Formula	Space group	Case	Method	Result	lab value
Mn-Sn compound Mn<sub>3</sub>Sn	P6<sub>3</sub>/mmc, #194	(0001) surface, 4.3 Å film	r2SCAN	net spin moment 2.94 Bohr magnetons per atom	-
zirconium niobium nitride (ZrNbN<sub>2</sub>)	P-6m2, #187	(11-20) surface, 6.1 Å film	r2SCAN	specific surface energy 2.45 J/m^2	-
LiGaAsI	R3m	neutral Ga interstitial, 28-atom cell	PBE	largest host-atom relaxation distance 0.402 angstrom	-
lithium bismuth hafnium oxide (LiBiHf<sub>2</sub>O<sub>6</sub>)	R3, #146	-	LAK	harmonic mean of the directional hole effective masses 2.352 m₀	-
Nb2W2CN3	Pm	neutral N vacancy (site 1 of 3), 24-atom cell, from the pure elements	r2SCAN	defect formation enthalpy ΔH<sub>f</sub> 3.41 eV	-
(0 0 1) orthorhombic MgO<sub>3</sub>Si perovskite surface	-	7.1 Å film	LDA	average distance from each atom to its closest neighbor 1.800 angstrom; z<sub>max</sub> − z<sub>min</sub> of the slab's atomic positions 6.434 angstrom; smallest interatomic separation 1.655 angstrom	-
IrCoAl4	P4/mmm	neutral Ir vacancy, 24-atom cell, from the pure elements	PBEsol	defect formation enthalpy ΔH<sub>f</sub> 3.00 eV	-
alpha-OSn	P4/nmm, #129	two-dimensional structure, 4 layers	LDA	ionization energy 4.51 eV	OSn (P4/nmm): ionisation energy = 4.65 eV (film, p-type, measured in air, photoelectron spectroscopy in air)